{"formula": "ordered K0.8Na0.2I", "sg": "R-3m", "xc": "r2SCAN shifted to the HSE06 gap+SOC", "direct absorption onset at α = 1 μm⁻¹ [eV]": 4.63, "computed excess of the optical onset over the energy gap [eV]": 0.02, "direct absorption onset at α = 10 μm⁻¹ [eV]": 5.69, "linear absorption coefficient (direct transitions, 589 nm) [per μm]": 0.00, "ideal solar cell efficiency for a 0.5 μm thick absorber with direct absorption only [%]": 0.0}
{"formula": "C6H5K2NaO7", "sg": "P-1", "xc": "r2SCAN+rVV10 shifted to the HSE06 gap", "direct absorption onset at α = 1 μm⁻¹ [eV]": 6.64, "computed excess of the optical onset over the energy gap [eV]": 0.40, "direct absorption onset at α = 10 μm⁻¹ [eV]": 7.43, "linear absorption coefficient (direct transitions, 589 nm) [per μm]": 0.00, "ideal solar cell efficiency for a 0.5 μm thick absorber with direct absorption only [%]": 0.0}
{"formula": "beta-tin tetraborate", "xc": "r2SCAN shifted to the HSE06 gap", "direct absorption onset at α = 1 μm⁻¹ [eV]": 5.46, "computed excess of the optical onset over the energy gap [eV]": 0.66, "direct absorption onset at α = 10 μm⁻¹ [eV]": 5.83, "linear absorption coefficient (direct transitions, 589 nm) [per μm]": 0.00, "ideal solar cell efficiency for a 0.5 μm thick absorber with direct absorption only [%]": 0.0}
{"formula": "ZnCrF6", "sg": "R-3", "xc": "r2SCAN+U shifted to the HSE06 gap", "direct absorption onset at α = 1 μm⁻¹ [eV]": 3.23, "computed excess of the optical onset over the energy gap [eV]": 0.14, "direct absorption onset at α = 10 μm⁻¹ [eV]": 4.99, "linear absorption coefficient (direct transitions, 589 nm) [per μm]": 0.00, "ideal solar cell efficiency for a 0.5 μm thick absorber with direct absorption only [%]": 1.8}